formula	space group	functional	remark	net magnetic moment μ [Bohr magnetons per atom]
SiB$_2$O$_5$	I4$_1$/a, No. 88	r2SCAN+rVV10	-	0.00
TiO(NO$_3$)$_2$	Pnma, No. 62	r2SCAN+rVV10	-	0.00
monoclinic MnWO3(SeO4)	#14	HSE06+D3	-	0.00
MnFeGe$_2$	P2$_1$, No. 4	r2SCAN meta-GGA	-	1.19
InRuO$_4$	Pbcn, No. 60	r2SCAN meta-GGA	-	0.00
Sr$_4$Be$_3$Si$_{20}$	Pm$\bar{3}$n, No. 223	r2SCAN meta-GGA	-	0.00
ZnRh2SiS6	P41212	r2SCAN+rVV10	-	0.00
TiCu$_3$P$_2$	P4/mmm, No. 123	r2SCAN+rVV10	the magnetic order is undecided	0.00
TaPtCu	Pnma, No. 62	r2SCAN meta-GGA	-	0.00
AuGaSiF$_6$	P1, No. 1	r2SCAN meta-GGA	-	0.01
FeBe$_2$B$_2$	C2/m, No. 12	r2SCAN meta-GGA	-	0.00
Mg$_2$HfVN$_4$	I$\bar{4}$m2, No. 119	r2SCAN meta-GGA	-	0.00
Ta$_2$Fe$_3$Ga	R$\bar{3}$m, No. 166	r2SCAN meta-GGA	-	0.00
Cs$_8$CrO$_5$(N$_3$)$_3$F	C2, No. 5	r2SCAN meta-GGA	-	0.00
HfNbMn$_2$	I4/mmm, No. 139	r2SCAN meta-GGA	-	0.00
Cu$_3$SiTe	P2$_1$, No. 4	r2SCAN+rVV10	-	0.00
NiSc2SbO6	R3	r2SCAN+U+rVV10	the magnetic order is undecided	0.10
Na$_{15}$Zr$_8$O$_{24}$F	Cm, No. 8	HSE06 hybrid DFT	-	0.00
BaSi$_2$	P2$_1$/m, No. 11	LAK	-	0.00
Y$_6$B	R$\bar{3}$, No. 148	r2SCAN meta-GGA	-	0.00
SnGe$_2$O$_5$	P$\bar{3}$, No. 147	r2SCAN+rVV10	-	0.00
GaZr$_2$MoN$_5$	P$\bar{1}$, No. 2	r2SCAN meta-GGA	-	0.00
Cu3Ge2Sb5	I-4m2	r2SCAN+rVV10	-	0.00
AuSnBO$_4$	P1, No. 1	r2SCAN+rVV10	the magnetic order is undecided	0.00
AlSi$_2$C$_2$N	Cmc2$_1$, No. 36	r2SCAN meta-GGA	-	0.00
Au$_3$B$_7$O$_{13}$Cl	F$\bar{4}$3c, No. 219	r2SCAN meta-GGA	-	0.00
In$_3$WN$_5$	Pnma, No. 62	r2SCAN meta-GGA	-	0.00
Ba$_3$Y$_2$P$_4$	Cmcm, No. 63	r2SCAN meta-GGA	-	0.00
Zn$_2$CrS$_4$	Cm, No. 8	r2SCAN+rVV10	the magnetic order is undecided	0.42
Li$_2$Ti$_2$VN$_5$	Ama2, No. 40	r2SCAN meta-GGA	-	0.00
RhPd$_2$	Immm, No. 71	r2SCAN meta-GGA	-	0.79
Ca$_2$YP	Pmmn, No. 59	r2SCAN meta-GGA	the magnetic order is undecided	0.10